Computed values

rev-vdW-DF2//r2SCAN+rVV10 gives the reaction O-H* + Hf(NO3)4 → O-Hf(NO3)3* + HNO3 on methylated amorphous SiO2 as a model for SiOCH, with 2.8 Si–CH3 nm⁻² and 1.4 OH nm⁻² (supercell area of 1.45 nm²) (remark: r2SCAN+rVV10 missed its lab check on barriers; one patch of a glass that a learned potential made; the saddle covers only an earlier part of the step; the slab may have a lower form) an activation barrier (from the adsorbed state) of 0.40 eV and a transition-state energy (relative to the separated reactants) of -0.44 eV.